[LDA] In5GaP2As4 (space group P3m1), Cd substituting for Ga, 1 in 4: calculated E_gap (HOMO-LUMO) = 0.000 eV
[vdW-DF2] Sn3GeSi (space group Cm, no. 8), point defect V_Sn⁰ (site 3 of 6), 30-atom cell: calculated E_gap (HOMO-LUMO) = 0.000 eV
[rVV10] In4Te2SeS (space group R3m, no. 160), point defect Sb_Te (site 1 of 2), 1 in 8: calculated E_gap (HOMO-LUMO) = 0.000 eV
[DD-RSH-CAM] SrCa3O4 (space group Pm-3m, no. 221), point defect Sc_Sr, 1 in 4: calculated E_gap (HOMO-LUMO) = 0.000 eV
[r2SCAN] Ga5Al3As2Sb6 (space group Pm, no. 6), point defect Sb_Ga⁰ (site 5 of 5), 32-atom cell: calculated E_gap (HOMO-LUMO) = 0.000 eV
[evGW0@r2SCAN] LaGaOSe2 (space group Pca21, no. 29), point defect V_O⁰, 40-atom cell: calculated E_gap (HOMO-LUMO) = 1.170 eV
[HSEsol] Y2BiSbO8 (space group Cmmm, no. 65): calculated E_gap (HOMO-LUMO) = 1.783 eV
[HSE06] Sc2Al3N5 (space group Imm2, no. 44), point defect C_N (next to 4 Al), 1 in 25: calculated E_gap (HOMO-LUMO) = 1.666 eV, net spin magnetic moment per cell = 1 Bohr magnetons, largest local spin magnetic moment μ_spin = 0.321 Bohr magnetons
[SOGGA] BaCo2F6 (space group P-31m, no. 162): calculated E_gap (HOMO-LUMO) = 0.286 eV
[HSE06] Ge3Si7 (space group I-4m2), neutral Si vacancy (site 2 of 4), 50-atom cell: calculated E_gap (HOMO-LUMO) = 0.000 eV
[PBEsol] CsInBr3 (space group R-3, no. 148), point defect V_Cs⁰, 30-atom cell: calculated E_gap (HOMO-LUMO) = 0.000 eV, calculated largest Eg near the Fermi energy = 0.319 eV
[LDA] rhombohedral graphite (C) (space group R-3m), Cl substituting for C, 6.25% Cl: calculated E_gap (HOMO-LUMO) = 0.000 eV
[PBEsol] HfTi7Al2N6 (space group P3m1), C substituting for N (site 2 of 6), 16.7% C: calculated E_gap (HOMO-LUMO) = 0.000 eV
[HSE06] W2STe3 (space group Pmn21, no. 31), point defect S_W⁰ (next to 6 Te), 24-atom cell: calculated E_gap (HOMO-LUMO) = 0.000 eV
[HSE06+D3(BJ)] BiSb2Te3 (space group P-3m1, no. 164), point defect P_Te (next to 3 Sb), 1 in 18: calculated E_gap (HOMO-LUMO) = 0.000 eV, calculated largest Eg near the Fermi energy = 0.210 eV
[mBEEF] ZrTi3Te8, Bi substituting for Te (next to 3 Ti) in a sheet, 1 in 24: calculated E_gap (HOMO-LUMO) = 0.000 eV
[r2SCAN] In8PAs6Sb (space group Cm), Ti substituting for In (site 8 of 8), 1 in 16: calculated E_gap (HOMO-LUMO) = 0.000 eV
[HSE06] In7P3AsSb3 (space group Cm, no. 8): calculated E_gap (HOMO-LUMO) = 0.119 eV
[PBEsol] La2MoO6 (space group P21/c, no. 14), point defect Cr_Mo, 1 in 4: calculated E_gap (HOMO-LUMO) = 1.130 eV
[LDA] Cd2SeTe (space group Pm), neutral Cu interstitial, 24-atom cell: calculated E_gap (HOMO-LUMO) = 0.000 eV
[SCAN+rVV10] TiFeIrGa (space group F-43m, no. 216), point defect Pd_Ir, 1 in 8 (remark: doubtful): calculated E_gap (HOMO-LUMO) = 0.000 eV
[r2SCAN] RaPo3 (space group P4/mbm), Sb substituting for Po (6-fold site), 1 in 24: calculated E_gap (HOMO-LUMO) = 0.000 eV
[HSE06] RbIn5S8 (space group C2/m), As substituting for S (site 2 of 4), 12.5% As: calculated E_gap (HOMO-LUMO) = 0.000 eV
[r2SCAN] Mg2Y3CrS8 (space group R-3m), neutral S vacancy (next to 1 Mg and 3 Y), 28-atom cell: calculated E_gap (HOMO-LUMO) = 0.165 eV
[PBEsol] Cd3HgSe4 (space group Pm, no. 6): calculated E_gap (HOMO-LUMO) = 0.102 eV
[optPBE-vdW] Ga4Al2N5P (space group Cm, no. 8), point defect C_P, 1 in 6: calculated E_gap (HOMO-LUMO) = 0.000 eV
[r2SCAN] stannite Cu2ZnGeS4 (space group I-42m), B substituting for Zn, 1 in 4: calculated E_gap (HOMO-LUMO) = 0.000 eV
[PBEsol] In3Ga2Al2P7 (space group R3m, no. 160), point defect V_P⁰ (site 5 of 7), 42-atom cell: calculated E_gap (HOMO-LUMO) = 0.000 eV
[r2SCAN+D3(BJ)] delafossite CuAlO2 (space group R-3m), Ru substituting for Al, 1 in 7: calculated E_gap (HOMO-LUMO) = 0.633 eV
[WC] niobium diarsenide (space group C2/m, no. 12): calculated E_gap (HOMO-LUMO) = 0.000 eV
[HSE06] VH4O2Cl2 (space group C2/m, no. 12), point defect Cl_i⁰, 45-atom cell (remark: not the ground state; doubtful: the k-mesh, or the interpolation on it, may be too coarse): calculated E_gap (HOMO-LUMO) = 0.068 eV
[B3LYP] In2AlPAs2 (space group P3m1, no. 156), point defect Ge_Al (next to 1 As and 3 P), 1 in 8: calculated E_gap (HOMO-LUMO) = 0.000 eV